Calculated properties

At the HSE06-D3(BJ)//r²SCAN+rVV10 level, the reaction HfCl4 → HfCl4* (between the inhibitors) at a full inhibitor layer of trimethoxy(propyl)silane (bound by Si(nPr)(OMe)3 + H* → SiC5H13O2* + CH4O; 2.0 per nm²) on OH-terminated amorphous TiO2 (4.1 OH nm⁻²) (1.46 nm² cell) (remark: not checked against measurements; one patch of a glass that a learned potential made) shows an energy change of reaction from isolated reactants to adsorbed products of -2.14 eV.
At the DFT (r2SCAN) level, C14 TaCr2 shows a cell parameter a of 4.869 Å and a c of 7.991 Å. Experiment gives it a = 4.92, c = 8.05 Å (C14).
According to r²SCAN on r²SCAN+rVV10 geometries, an F atom (bonded to Ir of the surface; one of 2 alike) of reacted XeF2 (split into Xe (on Ir) and 2 × F (on Ir)) on Ir(111) slab with a p(2×2) array of O adatoms in threefold fcc positions (¼ monolayer) (coverage 0.98 per nm²) (remark: other products may be lower) has an atoms-in-molecules (AIM) charge on F in the ground state of -0.57 e, a final-state Bader charge of F, including the core-hole charge of 0.01 e and an increase in the adsorbate's Bader electron population with the core hole (an overestimate of the charge transfer) of 0.45.
According to PBE0-D3(BJ), gaseous Fe(tfac)2 (tfac: trifluoroacetylacetonato) has a Fe-O bond length (central atom to ligand) of 1.951 Å, an IAO charge on the central Fe of 1.41 e and a Bader charge of the central Fe atom of 1.53 e.
At the rev-vdW-DF2 on r²SCAN+rVV10 geometries level, one Sn atom on free-standing monolayer h-BN with a 21.8° tilt boundary of pentagons and heptagons, with B-B bonds (remark: not checked against measurements) shows an energy barrier for penetration through the sheet from above, measured from the landing site of 5.76 eV and a crossing barrier from the lower face to the upper face, with the landed adatom as initial state of 5.45 eV.
According to r²SCAN on HSE06 geometries, B on Si's site next to interstitial H in Si2N2O (space group Cmc21) (charge -1, spin 1/2, about C1 symmetry, nucleus: N with 3 Si at 1.72 Å, 2.63 Å from the atom with the most spin) (remark: this charge is never the stable one; in a test radical the isotropic part was over 25% off the all-electron value) has an isotropic ¹⁴N hfcc of 5.64 MHz and an axial part b of the ¹⁴N hyperfine interaction (A∥ = a_iso + 2b) of 1.84 MHz.
According to rev-vdW-DF2//r²SCAN+rVV10, the reaction O-H* + Hf(MeCp)2Me(OMe) → O-Hf(MeCp)2Me* + MeOH (Hf(MeCp)2Me(OMe) = methoxo(methyl)bis(methylcyclopentadienyl)hafnium) on Mo native oxide, modeled as a-MoO3 with 4.1 OH/nm² (1.46 nm² cell) (remark: r2SCAN+rVV10 missed its lab check on barriers; a lower, reacted state exists; an electron probably moves on adsorption; from a constrained structure, not a true saddle; one patch of a glass that a learned potential made) has an activation energy E_a referenced to the adsorbed state of 0.13 eV.
According to rev-vdW-DF2//r²SCAN+rVV10, the reaction GeH4(g) + H* → GeH3* + H2(g) (exchange with a surface group; the molecule's Ge atom gives one of its own H atoms to the leaving group, and takes the surface's) at a surface Si atom that is rebonded to a step on H-passivated Si(001)-(2×1) with rebonded SB step edges (4.73 nm² cell) (remark: not checked against measurements) has an E_a (relative to the adsorbed state) of 1.90 eV, a relative energy of the transition state (zero = separated reactants) of 1.69 eV, a reverse activation energy from the adsorbed products of 2.04 eV and a max(E_j − E_i) over all states i and later states j of the reaction path, including the desorbed state of 1.90 eV.
At the DFT (r2SCAN) level, a hydroxyl's O at interstitial H (charge -1; with two electrons trapped on metals) in amorphous InGaZnO_x (In/Ga/Zn molar ratio 4/2/3) (remark: such values missed their lab check; a learned potential made the glass; most sites may ionize in a larger cell; some sites include a lasting rearrangement of the glass; most sites are probably less stable than at charge +1) shows a site-averaged magnitude of C_Q for ¹⁷O (23 sites) of 5.30 MHz, a minimum magnitude of the ¹⁷O quadrupolar coupling constant C_Q over 23 sites of 2.46 MHz, a maximum magnitude of the ¹⁷O quadrupolar coupling constant C_Q over 23 sites of 7.10 MHz, a site-to-site variation in the absolute ¹⁷O quadrupole coupling constant C_Q (1σ, 23 sites) of 1.03 MHz, a ¹⁷O C_Q magnitude (mean of the 3 sites with 1 Ga and 1 Zn neighbors) of 5.74 MHz and a size of the quadrupole coupling C_Q of ¹⁷O (mean over the 4 sites where it's bonded to 2 In) of 5.98 MHz.
According to r²SCAN+rVV10//rev-vdW-DF2, the reaction SiH2F* → SiH2* + F* on Si-terminated NbSi2(10-12) (remark: the same calculation in rev-vdW-DF2 missed its lab check; the surface itself rearranges) has an E_TS − E_IS, with the adsorbed reactant as initial state of 0.41 eV.
According to DFT-PBEsol, Pd_3 on one layer of hexagonal BN (h-BN) (unreacted with the surface) (remark: the same calculation in r2SCAN+rVV10 missed its lab check) has an energy of the heaped or upright form less the flat-lying form of -0.41 eV.
According to HSE06 ΔSCF on r²SCAN+rVV10 geometries, a Cl atom (bonded to Si of the surface) of reacted HfCl4 (split into Cl3Hf (on O) and Cl (on Si)) on a-SiO2 (4.1 Si-CH3/nm²) (coverage 0.69 per nm²) (remark: its lab check passed, but had no case like this; one small patch, and a learned potential made the glass; other products may be lower) has an E_B(Cl 2p3/2) (adsorbate-free surface E_vac = 0, calibrated to one experimental line) of 204.69 eV.
According to r²SCAN-D4/SMD//B3LYP-D4 with no outer waters, the aqueous conversion of [NiCl4(H2O)2]²⁻ (octahedral, triplet) to [NiCl4(H2O)]²⁻ (square pyramidal, triplet) (balanced by liquid water) (remark: not checked against measurements; a species may have a lower form) has a Gibbs energy change under standard-state conditions at 25 °C of -2.3 kJ/mol.
According to RPBE ΔSCF on r²SCAN+rVV10 geometries, a Ga atom (in ClGa; bonded to Cl, and to 3 Cu of the surface) of reacted GaCl3 (split into ClGa (on Cu) and 2 × Cl (on Cu)) on adsorbate-free Cu (111) facet (coverage 1.14 per nm²) (remark: its lab check passed, but had no case like this; its calibration, in a metal, may not carry over; other products may be lower) has an E_B(Ga 2p3/2) (E_F = 0, calibrated to one experimental line) of 1116.88 eV.
At the r²SCAN-D4/SMD//B3LYP-D4 level, Si–Si bond cleavage in the silicon cluster model Si(OH)3-SiH3 by HF2⁻ in the presence of NH4⁺ in aqueous solution (3 further explicit waters, etchant at 1 mol/L, its parts already together, associative path) (remark: this method missed its lab check; the change with temperature is unreliable) shows a log₁₀(k_TST/s⁻¹) per bond (80 °C, [preassociated etchant] = 1 M) of 0.7.
At the r²SCAN+rVV10//rev-vdW-DF2 level, RuO4* dissociation to RuO3* + O* at the (10-11) surface of ruthenium (remark: this method puts whole depositions too far uphill) shows a ΔE_rxn (species adsorbed separately) of -0.62 eV.
At the transition-state theory with Eckart tunneling on PBE0-D3(BJ)//ωB97X-D3(BJ) level, the gas-phase reaction HfI4 + Si(OSiH3)3 → HfI3 + SiI(OSiH3)3 (second reactant: a molecular model of an E′ centre, which is a threefold Si with an unpaired electron; surface modeled: silica) (remark: not checked against measurements; another of the model's groups binds in the highest saddle, which may lie too low; overstated, as the saddle lies below the reactants; strong spin-orbit coupling is left out) shows a log₁₀ of the rate coefficient in cm³ molecule⁻¹ s⁻¹ at 100 °C in the high-pressure limit of -14.5, a log₁₀ of the rate coefficient in cm³ molecule⁻¹ s⁻¹ at 200 °C in the high-pressure limit of -14.9, a log₁₀ of the rate coefficient in cm³ molecule⁻¹ s⁻¹ at 300 °C in the high-pressure limit of -15.1 and a log₁₀ of the rate coefficient in cm³ molecule⁻¹ s⁻¹ at 400 °C in the high-pressure limit of -15.2.
At the rev-vdW-DF2 level, Ag/graphene (single adatom) (remark: the same calculation in r2SCAN+rVV10 missed its lab check on metal adatoms) shows an E_b of the adatom relative to the free atom (negative = bound) of -0.180 eV.
According to vdW-DF2, adsorbed pyridine on the bare Al(111) surface (coverage 0.91 per nm², intact) has a minimum N-Al distance between adsorbate N and surface Al of 2.09 Å.
At the RPBE on rescaled r²SCAN geometries level, an isolated 1.82 nm thick (111) slab of molybdenum (Mo) (space group Im-3m, cubic) (20 atomic layers, 300 K, current along [1-21]) (remark: not checked against measurements) shows a ballistic conductance per unit width at E − E_F = -0.2 eV of 12.6 G₀/nm, a ballistic conductance per unit width at E − E_F = -0.1 eV of 9.85 G₀/nm, a ballistic conductance per unit width at E − E_F = +0.1 eV of 10.0 G₀/nm and a ballistic conductance per unit width at E − E_F = +0.2 eV of 11.8 G₀/nm.
At the hybrid DFT (HSE06) level, a complex of a N atom occupying an O lattice site and an O vacancy defect in IGZO (InGaZnO4) (space group P2/m, monoclinic) (with its cations ordered, in its lowest form at each charge) (remark: not checked against measurements) shows a formation energy relative to the unstrained crystal at -1.5% hydrostatic volume strain, charge +1, Fermi energy at the valence band edge of 44 meV, a formation energy relative to the unstrained crystal at +1.5% hydrostatic volume strain, charge +1, Fermi energy at the valence band edge of -49 meV, a ΔE_form (-2% biaxial strain, (001) plane, q = +1, E_F at VBM) of 201 meV, a ΔE_form (+2% biaxial strain, (001) plane, q = +1, E_F at VBM) of -162 meV, a ΔE_f (q = +1, E_F = E_VBM) at -1% strain under uniaxial stress along [100] of 69 meV and a ΔE_f (q = +1, E_F = E_VBM) at +1% strain under uniaxial stress along [100] of -70 meV.
At the rev-vdW-DF2 level, S_i (intralayer) in free-standing monolayer 1T-PtS2 (remark: depends on the cell's size; the same atoms are lower as another defect; not checked against measurements) shows a binding energy of the free neutral atom to the sheet (positive if bound) of 0.00 eV.
According to ωB97M-V//ωB97X-D3(BJ), the precursor complex for gas-phase formation of WO(NH2)(OH)Cl2 by addition of WO2Cl2 and NH3 (singlet) (remark: not checked against measurements) has an enthalpy minus the summed enthalpies of the isolated reactants, all at 298 K of -81.7 kJ/mol.
According to r²SCAN ΔSCF on r²SCAN+rVV10 geometries, a Cl atom (bonded to Ta; accepting 2 H bonds from O; one of 5 alike) of intact adsorbed TaCl5 on hydroxylated α-Al2O3(0001), with 15.3 bridging OH per nm² (coverage 0.73 per nm²) (remark: not checked against measurements; a bond of the surface opens) has a Cl 2p3/2 core-level shift relative to Cl bonded to Ta in gas-phase TaCl5 (heavy-atom neighbor at 2.32 Å) of -2.30 eV, an initial-state part of the Cl 2p3/2 shift (relative to Cl bonded to Ta in gaseous TaCl5, 2.32 Å from its heavy neighbour) of -1.51 eV and a final-state (screening) part of the Cl 2p3/2 shift (relative to Cl bonded to Ta in gaseous TaCl5, 2.32 Å from its heavy neighbour) of -0.79 eV.